First-principles data

gas-phase dissociation B(OMe)⁺ → B⁺ + OCH3 / ωB97M-V//ωB97X-D3(BJ) (remark: not checked against measurements) / dissociation energy D_0: 5.50 eV
gas-phase dissociation nPrCHO⁺ → CH2CHO + C2H5⁺, parent molecule: butanal / ωB97M-V//ωB97X-D3(BJ) (remark: not checked against measurements) / dissociation energy D_0: 1.75 eV
gas-phase dissociation dmbd⁺ → CH3C(CH2)C(CH)CH3 + H⁺, parent molecule: 2,3-dimethyl-1,3-butadiene / ωB97M-V//ωB97X-D3(BJ) (remark: not checked against measurements) / dissociation energy D_0: 9.84 eV
gas-phase dissociation SeMe(iPr)⁺ → SeMe⁺ + iPr / ωB97M-V//ωB97X-D3(BJ) (remark: not checked against measurements) / dissociation energy D_0: 3.30 eV